DFT results

compound  system  theory  remark  solution energy (corundum and H2O consumed, monoclinic ZrO2 formed) [eV per Al]
a free-standing (111) film of 6 cation layers cut from polar orthorhombic (Pca21) ZrO2  polar axis c, with 1 × (OH⁻ added on the positive face and H⁺ added on the negative face), doped with 1 Al for Zr and 1 interstitial H per 46 Å² cell, dopants in the middle layers  LDA on r2SCAN+rVV10 geometries  not checked against measurements  0.817